Crystal	Case	Functional	Remark	Result
clean Ru(0001)	reaction HfCl4 → HfCl3* + Cl* at a full inhibitor layer of pivalic acid (bound by tBuCOOH → C5H9O2* + ½ H2; 3.8 per nm²), A = 1.57 nm², P = 10 Pa	transition-state theory on r²SCAN+rVV10	not checked against measurements; from a constrained structure, not a true saddle; the top may be a constrained point on the way into the layer; with estimated vibrations	log10 of the net rate per site in s⁻¹ at 150 °C, ignoring competing reactions 2.0; log10 of the net rate per site in s⁻¹ at 250 °C, ignoring competing reactions 1.5; log10 of the net rate per site in s⁻¹ at 350 °C, ignoring competing reactions 0.8
amorphous SiO2 with 4.1×10¹⁴ OH/cm²	reaction O-H* + RuO4 → O-RuO3(OH)* at a full inhibitor layer of (dimethylamino)trimethylsilane (bound by SiMe3(NMe2) + H* → SiC3H9* + C2H7N; 2.8 per nm²), A = 1.45 nm², P = 10 Pa	transition-state theory on HSE06-D3(BJ)//r²SCAN+rVV10	not checked against measurements; one patch of a glass that a learned potential made; the product can fall back, so it assumes a further step that takes 1 s; the slab has a lower form; with estimated vibrations	log10 of the net rate per site in s⁻¹ at 150 °C, ignoring competing reactions -30.5; log10 of the net rate per site in s⁻¹ at 250 °C, ignoring competing reactions -27.0; log10 of the net rate per site in s⁻¹ at 350 °C, ignoring competing reactions -24.6
Si(100)-(2×1), with one H on each dimer atom	reaction Mo(cht)(CO)3 → Mo(cht)(CO)2* + CO (Mo(cht)(CO)3 = tricarbonyl(cycloheptatriene)molybdenum), 1.18 nm² cell, gas at 10 Pa	transition-state theory on ωB97M-V//r²SCAN+rVV10	r2SCAN+rVV10 missed its lab check on sticking probabilities; with estimated vibrations	log10 of the net rate per site in s⁻¹ at 150 °C, ignoring competing reactions -13.1; log10 of the net rate per site in s⁻¹ at 250 °C, ignoring competing reactions -10.8; log10 of the net rate per site in s⁻¹ at 350 °C, ignoring competing reactions -9.1; log10 of the net rate per site in s⁻¹ at 450 °C, ignoring competing reactions -8.0
NH2/NH-terminated amorphous Si3N4 (4.3 NH2/nm², 4.3 NH/nm²)	reaction N-H* + Ru(EtCp)2 → N-Ru(EtCp)* + EtCpH (Ru(EtCp)2 = bis(ethylcyclopentadienyl)ruthenium) at a full inhibitor layer of benzotriazole (bound by benzotriazole + NH2* → C6H4N3* + NH3; 3.4 per nm²), less one molecule per cell,, A = 1.16 nm², P = 10 Pa	transition-state theory on optB88-vdW//r²SCAN+rVV10	not checked against measurements; its edge-sharing tetrahedra may be unusually reactive; one patch of a glass that a learned potential made; the slab has a lower form; with estimated vibrations	log10 of the net rate per site in s⁻¹ at 150 °C, ignoring competing reactions -19.6; log10 of the net rate per site in s⁻¹ at 250 °C, ignoring competing reactions -15.3; log10 of the net rate per site in s⁻¹ at 350 °C, ignoring competing reactions -13.1
clean TiN(100) surface	reaction [C4H7O]* + RuCp2 → C5H5* + [C4H7O]Ru(C5H5)* (RuCp2 = bis(cyclopentadienyl)ruthenium) at a full inhibitor layer of butanal (bound by butanal → C4H7O* + ½ H2; 5.6 per nm²), less one molecule per cell,, A = 1.78 nm², P = 10 Pa	transition-state theory on optB88-vdW//r²SCAN+rVV10	not checked against measurements; from a constrained structure, not a true saddle; the constraint may raise the top; the product can fall back, so it assumes a further step that takes 1 s; with estimated vibrations	log10 of the net rate per site in s⁻¹ at 150 °C, ignoring competing reactions -31.8; log10 of the net rate per site in s⁻¹ at 250 °C, ignoring competing reactions -25.7; log10 of the net rate per site in s⁻¹ at 350 °C, ignoring competing reactions -22.9
amorphous HfO2 with 6.7×10¹⁴ OH/cm²	reaction ethanedithiol → C2H5S2* + H* (by S-H scission; ethanedithiol = 1,2-ethanedithiol), A = 1.19 nm², P = 10 Pa	transition-state theory on r²SCAN+rVV10	this method missed its lab check on sticking probabilities; one patch of a glass that a learned potential made; the product can fall back, so it assumes a further step that takes 1 s; with estimated vibrations	log10 of the net rate per site in s⁻¹ at 150 °C, ignoring competing reactions -3.3; log10 of the net rate per site in s⁻¹ at 250 °C, ignoring competing reactions -5.1; log10 of the net rate per site in s⁻¹ at 350 °C, ignoring competing reactions -6.5; log10 of the net rate per site in s⁻¹ at 450 °C, ignoring competing reactions -7.5
amorphous Al2O3 with 7.2×10¹⁴ OH/cm²	reaction MoCl5 → MoCl4* + Cl* at a full inhibitor layer of benzotriazole (bound by benzotriazole + OH* → C6H4N3* + H2O; 3.6 per nm²), A = 1.11 nm², P = 10 Pa	transition-state theory on rev-vdW-DF2//r²SCAN+rVV10	not checked against measurements; a structure isn't fully relaxed; from a constrained structure, not a true saddle; one patch of a glass that a learned potential made; the final products' energy is unknown; the slab has a lower form; the top may be a constrained point on the way into the layer; with estimated vibrations	log10 of the net rate per site in s⁻¹ at 250 °C, ignoring competing reactions -32.4; log10 of the net rate per site in s⁻¹ at 400 °C, ignoring competing reactions -25.7; log10 of the net rate per site in s⁻¹ at 550 °C, ignoring competing reactions -21.5
amorphous TiO2 with 4.1×10¹⁴ OH/cm²	reaction O-H* + HfCp(OMe)3 → O-Hf(OMe)3* + CpH (HfCp(OMe)3 = (cyclopentadienyl)trimethoxohafnium), A = 1.46 nm², P = 10 Pa	transition-state theory on HSE06-D3(BJ)//r²SCAN+rVV10	r2SCAN+rVV10 missed its lab check on sticking probabilities; a higher saddle may lie on the way; one patch of a glass that a learned potential made; with estimated vibrations	log10 of the net rate per site in s⁻¹ at 150 °C, ignoring competing reactions 1.8; log10 of the net rate per site in s⁻¹ at 250 °C, ignoring competing reactions 3.6; log10 of the net rate per site in s⁻¹ at 350 °C, ignoring competing reactions 2.6; log10 of the net rate per site in s⁻¹ at 450 °C, ignoring competing reactions 1.3
W(110)-(2×1)-O (0.5 ML, threefold hollow sites)	reaction SiMe3(NMe2) → SiMe3* + NMe2* (SiMe3(NMe2) = (dimethylamino)trimethylsilane), A = 1.13 nm², P = 10 Pa	transition-state theory on r²SCAN+rVV10	this method missed its lab check on sticking probabilities; with estimated vibrations	log10 of the net rate per site in s⁻¹ at 150 °C, ignoring competing reactions -2.0; log10 of the net rate per site in s⁻¹ at 250 °C, ignoring competing reactions -2.3; log10 of the net rate per site in s⁻¹ at 350 °C, ignoring competing reactions -2.5; log10 of the net rate per site in s⁻¹ at 450 °C, ignoring competing reactions -3.0
bare Mo(110)	reaction Hf(NMe2)4 → C8H23HfN4* + H* (by C-H scission; Hf(NMe2)4 = tetrakis(dimethylamido)hafnium) at a full inhibitor layer of butylphosphonic acid (bound by BuPO3H2 → PC4H10O3* + ½ H2; 5.9 per nm²), less one molecule per cell,, 1.54 nm² cell, gas at 10 Pa	transition-state theory on optB88-vdW//r²SCAN+rVV10	not checked against measurements; a structure isn't fully relaxed; from a constrained structure, not a true saddle; the final products' energy is unknown; the inhibitors move aside, over an unknown barrier; the reference layer relaxed to a lower form; with estimated vibrations	log10 of the net rate per site in s⁻¹ at 150 °C, ignoring competing reactions -84.0; log10 of the net rate per site in s⁻¹ at 250 °C, ignoring competing reactions -69.1; log10 of the net rate per site in s⁻¹ at 350 °C, ignoring competing reactions -59.0
clean Co(0001)	reaction Ru(tmm)(CO)3 → Ru(tmm)(CO)2* + CO* (Ru(tmm)(CO)3 = tricarbonyl(trimethylenemethane)ruthenium) at a full inhibitor layer of (dimethylamino)trimethylsilane (bound by SiMe3(NMe2) → SiC5H14N* + ½ H2; 2.0 per nm²), A = 1.47 nm², P = 10 Pa	transition-state theory on r²SCAN+rVV10	not checked against measurements; from a constrained structure, not a true saddle; the inhibitors move aside, over an unknown barrier; the top may be a constrained point on the way into the layer; with estimated vibrations	log10 of the net rate per site in s⁻¹ at 150 °C, ignoring competing reactions 1.4; log10 of the net rate per site in s⁻¹ at 250 °C, ignoring competing reactions 0.7; log10 of the net rate per site in s⁻¹ at 350 °C, ignoring competing reactions 0.0
clean Cu(111)	reaction HfCpCl3 → HfCl3* + C5H5* (HfCpCl3 = trichloro(cyclopentadienyl)hafnium) at a full inhibitor layer of aniline (bound by aniline → C6H6N* + ½ H2; 5.4 per nm²), A = 1.48 nm², P = 10 Pa	transition-state theory on rev-vdW-DF2//r²SCAN+rVV10	not checked against measurements; a surface atom is drawn up, over an unknown barrier; from a constrained structure, not a true saddle; the final products' energy is unknown; with estimated vibrations	log10 of the net rate per site in s⁻¹ at 150 °C, ignoring competing reactions -35.7; log10 of the net rate per site in s⁻¹ at 250 °C, ignoring competing reactions -29.1; log10 of the net rate per site in s⁻¹ at 350 °C, ignoring competing reactions -24.6